First-principles data

According to r2SCAN+rVV10, 1T-TaS2/1L-PbI2 has a vacuum-level shift ΔE_vac upon sheet adsorption of -0.134 eV.

At the r²SCAN level, Ba3Pu2O5S2 (Cmcm) shows a cohesive energy (E_coh) of 5.77 eV atom⁻¹ and a ρ_calc of 7.02 g/cm³.

At the r2SCAN with HSE06 band edges level, manganese replacing tin in ordered CdSn0.5Si0.5P2 (I-4) (growth conditions giving the lowest defect formation energy) (remark: further charges may be stable) shows a formation energy (charge +1, Fermi level at VBM) of 1.08 eV and a formation energy (charge 0, Fermi level at VBM) of 1.40 eV.

According to r²SCAN, BaCaAu (P21/c) has an Au-site Vzz of -9.12 ×10²¹ V/m², an Au-site field-gradient asymmetry parameter of 0.16, a magnitude of e²qQ/h at the Au site of 121 MHz and a highest nuclear quadrupole resonance frequency of gold of 60.6 MHz.

At the r²SCAN level, a neutral indium vacancy defect in CuInGeS4 (I-4) (In-rich limit) (remark: ends as Cu on In's site beside a vacancy of Cu) shows a defect formation enthalpy ΔHf of 3.5 eV.

At the r2SCAN+rVV10 shifted to the HSE06 gap level, K(O2)4 (P1) shows a direct contribution to the absorption coefficient at 589 nm of 14 per μm.

At the HSE level, Fe on Hf's site in amorphous HfO2 (mean over sites) (remark: this method failed its lab check; a learned potential made the glass; often metastable) shows a (3-/2-) defect level above the top of the valence band of 5.54 eV and a (3-/2-) defect level below the bottom of the conduction band of 0.08 eV.

According to r2SCAN+rVV10, AgAlTeSe (I212121) has a one-dimensional r.m.s. amplitude of vibration of silver atoms at 298 K of 0.186 Å, a one-dimensional r.m.s. amplitude of vibration of aluminum atoms at 298 K of 0.117 Å, a one-dimensional r.m.s. amplitude of vibration of tellurium atoms at 298 K of 0.126 Å and a one-dimensional r.m.s. amplitude of vibration of selenium atoms at 298 K of 0.128 Å.

At the r2SCAN+rVV10 with HSE06 band edges level, monolayer BiOBr on NiSi2(110) (remark: this method failed a lab check: a barrier's change between two contacts, against spectra) shows a Schottky barrier to the conduction band of -0.261 eV.

According to r2SCAN+rVV10 with HSE06 band edges, barium replacing cesium in CsOH·3H2O (P21/c) has a (-/0) defect level above the top of the valence band of 6.51 eV and a (-/0) defect level below the bottom of the conduction band of 0.00 eV.

At the r²SCAN level, LaRu2Ga2C (P4/mmm) shows an energy of the lowest plasmon mode of 14.31 eV and a spectral extent of optical hyperbolicity of 0.00 eV.

At the HSE06+SOC level, In0.0625Ga0.9375N/In0.25Al0.4375Ga0.3125N on In0.0625Ga0.9375N(0001) (remark: the electron barrier from the first layer into the second missed its lab check) shows a conduction band step from In0.0625Ga0.9375N to In0.25Al0.4375Ga0.3125N of -0.060 eV and a calculated band gap Eg of In0.25Al0.4375Ga0.3125N of 3.055 eV.